First-principles data

We ran r2SCAN on an In atom (with a share of the trapped electrons; neighbours O at 2.18, 2.22, 2.25, 2.25 and 2.34 Å; nearest metal In at 3.04 Å; 5.46 Å from the defect) at interstitial H (charge -1; as a hydroxyl; nearest metals Zn at 2.6 Å, Zn at 2.7 Å, In at 2.7 Å, In at 2.9 Å and Zn at 3.4 Å) in amorphous InGaZnO4 (remark: not checked against measurements; a learned potential made the glass; it may ionize in a larger cell; metals trap two of the electrons, and in HSE06 such forms are almost never as stable as charge +1; without the cell's charged background, about 0.2 eV higher per unit of positive charge; with the core hole its sign may differ) and found that its initial-state In 1s binding-energy shift (relative to its element's mean in the defect-free film) is 0.28 eV and its initial-state In 1s binding-energy shift (relative to the same atom without the defect) is -0.07 eV. We ran r2SCAN on an In atom (bonded to 6 O; to 5 O without the defect; 3.59 Å from the defect) at an O vacancy (charge +2; the missing O was bonded to 2 In, 1 Ga and 1 Zn; nearest metals In at 2.1 Å, Ga at 2.2 Å, Zn at 2.5 Å, Zn at 3.6 Å and In at 3.6 Å) in amorphous multicomponent oxide with In, Ga and Zn cations in a mole ratio of 1:3:2 (remark: not checked against measurements; a learned potential made the glass; without the cell's charged background, about 0.2 eV higher per unit of positive charge; with the core hole its sign may differ) and found that its initial-state In 1s binding-energy shift (relative to its element's mean in the defect-free film) is 0.30 eV and its initial-state In 1s binding-energy shift (relative to the same atom without the defect) is 0.05 eV. When an In atom (bonded to 4 O; 3.98 Å from the defect) at an O vacancy holding two H (charge 0; as two H on metals; the missing O was bonded to 4 In; nearest metals In at 2.0 Å, In at 2.2 Å, In at 2.3 Å, In at 2.6 Å and In at 3.7 Å) in glassy In2O3 is calculated with r2SCAN (remark: not checked against measurements; a learned potential made the glass; with the core hole its sign may differ), the initial-state In 1s binding-energy shift (relative to its element's mean in the defect-free film) is -0.23 eV and the initial-state In 1s binding-energy shift (relative to the same atom without the defect) is 0.02 eV. We ran r2SCAN on an In atom (bonded to 5 O; 3.82 Å from the defect) at an O vacancy (charge +2; the missing O was bonded to 3 In and 2 Zn; nearest metals In at 2.0 Å, In at 2.4 Å, Zn at 2.5 Å, Zn at 2.7 Å and In at 2.7 Å) in amorphous In-Zn oxide (In:Zn = 1:1) (remark: not checked against measurements; a learned potential made the glass; without the cell's charged background, about 0.2 eV higher per unit of positive charge; with the core hole its sign may differ) and found that its initial-state In 1s binding-energy shift (relative to its element's mean in the defect-free film) is 0.44 eV and its initial-state In 1s binding-energy shift (relative to the same atom without the defect) is -0.04 eV. When an In atom (bonded to 5 O; to 6 O without the defect; 2.61 Å from the defect) at an O vacancy (charge +2; the missing O was bonded to 2 In, 1 Ga and 1 Zn; nearest metals Zn at 1.9 Å, Ga at 2.0 Å, In at 2.4 Å, In at 2.6 Å and Ga at 3.3 Å) in amorphous In-Ga-Zn oxide (In:Ga:Zn = 2:1:2) is calculated with r2SCAN (remark: not checked against measurements; a learned potential made the glass; without the cell's charged background, about 0.2 eV higher per unit of positive charge; with the core hole its sign may differ), the initial-state In 1s binding-energy shift (relative to its element's mean in the defect-free film) is 0.23 eV and the initial-state In 1s binding-energy shift (relative to the same atom without the defect) is 0.11 eV. When an In atom (bonded to 7 O; 3.38 Å from the defect) at interstitial H (charge +1; as a hydroxyl; nearest metals In at 2.6 Å, In at 2.7 Å, In at 2.7 Å, In at 3.0 Å and Ga at 3.0 Å) in non-crystalline In-Ga oxide of metal composition In:Ga = 1:1 is calculated with r2SCAN (remark: not checked against measurements; a learned potential made the glass; includes a lasting rearrangement of the glass; without the cell's charged background, about 0.2 eV higher per unit of positive charge; with the core hole its sign may differ), the initial-state In 1s binding-energy shift (relative to its element's mean in the defect-free film) is -0.08 eV and the initial-state In 1s binding-energy shift (relative to the same atom without the defect) is -0.20 eV. We ran r2SCAN on an In atom (neighbours O at 2.10, 2.11, 2.11 and 2.22 Å; H at 1.97 Å; nearest metal In at 3.24 Å; 1.97 Å from the defect) at an O vacancy holding one H (charge -1; as H on metal; the missing O was bonded to 3 In; nearest metals In at 2.1 Å, In at 2.2 Å, In at 2.4 Å, Ga at 2.9 Å and In at 3.5 Å) in amorphous multicomponent oxide with In, Ga and Zn cations in a mole ratio of 10:1:1 (remark: not checked against measurements; a learned potential made the glass; it may ionize in a larger cell; metals trap two of the electrons, and in HSE06 such forms are almost never as stable as charge +1; includes a lasting rearrangement of the glass; without the cell's charged background, about 0.2 eV higher per unit of positive charge; with the core hole its sign may differ) and found that its initial-state In 1s binding-energy shift (relative to its element's mean in the defect-free film) is 0.31 eV and its initial-state In 1s binding-energy shift (relative to the same atom without the defect) is 0.10 eV. We ran r2SCAN on an In atom (bonded to 6 O; 3.16 Å from the defect) at interstitial H (charge -1; as a hydroxyl; nearest metals Ga at 2.3 Å, In at 2.7 Å, In at 2.7 Å, Zn at 3.1 Å and In at 3.2 Å) in amorphous In-Ga-Zn oxide (In:Ga:Zn = 3:1:2) (remark: not checked against measurements; a learned potential made the glass; metals trap two of the electrons, and in HSE06 such forms are almost never as stable as charge +1; includes a lasting rearrangement of the glass; without the cell's charged background, about 0.2 eV higher per unit of positive charge; with the core hole its sign may differ) and found that its initial-state In 1s binding-energy shift (relative to its element's mean in the defect-free film) is 0.02 eV and its initial-state In 1s binding-energy shift (relative to the same atom without the defect) is 0.11 eV. When an In atom (bonded to 5 O; 2.85 Å from the defect) at interstitial H (charge -1; as a hydroxyl; nearest metals Ga at 2.6 Å, Ga at 2.6 Å, In at 2.8 Å, Ga at 3.1 Å and Ga at 3.1 Å) in non-crystalline In-Ga oxide of metal composition In:Ga = 1:5 is calculated with r2SCAN (remark: not checked against measurements; a learned potential made the glass; metals trap two of the electrons, and in HSE06 such forms are almost never as stable as charge +1; without the cell's charged background, about 0.2 eV higher per unit of positive charge; with the core hole its sign may differ), the initial-state In 1s binding-energy shift (relative to its element's mean in the defect-free film) is 0.68 eV and the initial-state In 1s binding-energy shift (relative to the same atom without the defect) is 0.32 eV. We ran r2SCAN on an In atom (neighbours O at 2.09, 2.15, 2.17, 2.24 and 2.39 Å; H at 1.82 Å; nearest metal In at 3.20 Å; 1.82 Å from the defect) at interstitial H (charge -1; as H on metal; nearest metals In at 1.8 Å, In at 1.9 Å, Ga at 2.8 Å, Ga at 3.0 Å and Ga at 3.7 Å) in non-crystalline In-Ga oxide of metal composition In:Ga = 3:1 (remark: not checked against measurements; a learned potential made the glass; usually not the lowest form at this charge; without the cell's charged background, about 0.2 eV higher per unit of positive charge; with the core hole its sign may differ) and found that its initial-state In 1s binding-energy shift (relative to its element's mean in the defect-free film) is -0.26 eV and its initial-state In 1s binding-energy shift (relative to the same atom without the defect) is -0.44 eV. We ran r2SCAN on an In atom (bonded to 6 O; 3.36 Å from the defect) at interstitial H (charge -1; as a hydroxyl; nearest metals Zn at 2.3 Å, Ga at 2.5 Å, In at 2.5 Å, Zn at 2.7 Å and Ga at 2.8 Å) in amorphous multicomponent oxide with In, Ga and Zn cations in a mole ratio of 4:1:1 (remark: not checked against measurements; a learned potential made the glass; it may ionize in a larger cell; metals trap two of the electrons, and in HSE06 such forms are almost never as stable as charge +1; without the cell's charged background, about 0.2 eV higher per unit of positive charge; with the core hole its sign may differ) and found that its initial-state In 1s binding-energy shift (relative to its element's mean in the defect-free film) is 0.02 eV and its initial-state In 1s binding-energy shift (relative to the same atom without the defect) is 0.15 eV. When an In atom (bonded to 6 O; 3.75 Å from the defect) at an O vacancy holding one H (charge -1; as H on metal; the missing O was bonded to 2 In and 2 Zn; nearest metals Zn at 2.0 Å, In at 2.3 Å, In at 2.4 Å, Ga at 2.5 Å and Zn at 2.6 Å) in amorphous In-Ga-Zn oxide (In:Ga:Zn = 3:1:1) is calculated with r2SCAN (remark: not checked against measurements; a learned potential made the glass; it may ionize in a larger cell; metals trap two of the electrons, and in HSE06 such forms are almost never as stable as charge +1; without the cell's charged background, about 0.2 eV higher per unit of positive charge; with the core hole its sign may differ), the initial-state In 1s binding-energy shift (relative to its element's mean in the defect-free film) is -0.39 eV and the initial-state In 1s binding-energy shift (relative to the same atom without the defect) is -0.02 eV. We ran r2SCAN on an In atom (bonded to 6 O; 3.85 Å from the defect) at interstitial H (charge -1; as a hydroxyl; nearest metals Zn at 2.4 Å, In at 2.6 Å, In at 2.6 Å, In at 3.0 Å and In at 3.0 Å) in amorphous multicomponent oxide with In, Ga and Zn cations in a mole ratio of 4:2:3 (remark: not checked against measurements; a learned potential made the glass; it may ionize in a larger cell; metals trap two of the electrons, and in HSE06 such forms are almost never as stable as charge +1; includes a lasting rearrangement of the glass; without the cell's charged background, about 0.2 eV higher per unit of positive charge; with the core hole its sign may differ) and found that its initial-state In 1s binding-energy shift (relative to its element's mean in the defect-free film) is -0.40 eV and its initial-state In 1s binding-energy shift (relative to the same atom without the defect) is -0.16 eV. We ran r2SCAN on an In atom (bonded to 5 O; 3.78 Å from the defect) at an O vacancy (charge +2; the missing O was bonded to 3 In and 1 Zn; nearest metals In at 2.3 Å, In at 2.3 Å, Zn at 2.6 Å, In at 2.6 Å and In at 3.7 Å) in amorphous In-Ga-Zn oxide (In:Ga:Zn = 5:1:3) (remark: not checked against measurements; a learned potential made the glass; without the cell's charged background, about 0.2 eV higher per unit of positive charge; with the core hole its sign may differ) and found that its initial-state In 1s binding-energy shift (relative to its element's mean in the defect-free film) is 0.11 eV and its initial-state In 1s binding-energy shift (relative to the same atom without the defect) is 0.05 eV. We ran r2SCAN on an In atom (neighbours O at 2.11, 2.14, 2.17, 2.17 and 2.30 Å; nearest metal Zn at 3.00 Å; 2.15 Å from the defect) at an O vacancy (charge +2; the missing O was bonded to 4 In; nearest metals In at 2.1 Å, In at 2.2 Å, In at 2.4 Å, In at 2.8 Å and In at 3.6 Å) in non-crystalline In-Zn oxide of metal composition In:Zn = 5:1 (remark: not checked against measurements; a learned potential made the glass; without the cell's charged background, about 0.2 eV higher per unit of positive charge; with the core hole its sign may differ) and found that its initial-state In 1s binding-energy shift (relative to its element's mean in the defect-free film) is 0.70 eV and its initial-state In 1s binding-energy shift (relative to the same atom without the defect) is 0.34 eV. We ran r2SCAN on an In atom (bonded to 6 O; 2.81 Å from the defect) at an O vacancy holding two H (charge +2; as one H on metal and a hydroxyl; the missing O was bonded to 2 In and 2 Zn; nearest metals Zn at 1.8 Å, Zn at 2.3 Å, In at 2.5 Å, In at 2.6 Å and Zn at 2.8 Å) in non-crystalline In-Zn oxide of metal composition In:Zn = 1:3 (remark: not checked against measurements; a learned potential made the glass; without the cell's charged background, about 0.2 eV higher per unit of positive charge; with the core hole its sign may differ) and found that its initial-state In 1s binding-energy shift (relative to its element's mean in the defect-free film) is 0.22 eV and its initial-state In 1s binding-energy shift (relative to the same atom without the defect) is 0.14 eV. When an In atom (bonded to 5 O and 1 H; to 6 O without the defect; 1.83 Å from the defect) at interstitial H (charge -1; as H on metal; nearest metals Zn at 1.6 Å, In at 1.8 Å, In at 3.2 Å, In at 3.4 Å and Ga at 3.5 Å) in amorphous multicomponent oxide with In, Ga and Zn cations in a mole ratio of 2:1:1 is calculated with r2SCAN (remark: not checked against measurements; a learned potential made the glass; usually not the lowest form at this charge; includes a lasting rearrangement of the glass; without the cell's charged background, about 0.2 eV higher per unit of positive charge; with the core hole its sign may differ), the initial-state In 1s binding-energy shift (relative to its element's mean in the defect-free film) is 0.10 eV and the initial-state In 1s binding-energy shift (relative to the same atom without the defect) is 0.16 eV. When an In atom (bonded to 5 O; to 6 O without the defect; 2.80 Å from the defect) at an O vacancy holding one H (charge -1; as H on metal; the missing O was bonded to 1 In, 2 Ga and 1 Zn; nearest metals Zn at 1.5 Å, Ga at 1.8 Å, Ga at 2.1 Å, Zn at 2.6 Å and In at 3.6 Å) in amorphous multicomponent oxide with In, Ga and Zn cations in a mole ratio of 2:3:1 is calculated with r2SCAN (remark: not checked against measurements; a learned potential made the glass; metals trap two of the electrons, and in HSE06 such forms are almost never as stable as charge +1; without the cell's charged background, about 0.2 eV higher per unit of positive charge; with the core hole its sign may differ), the initial-state In 1s binding-energy shift (relative to its element's mean in the defect-free film) is 0.01 eV and the initial-state In 1s binding-energy shift (relative to the same atom without the defect) is 0.05 eV.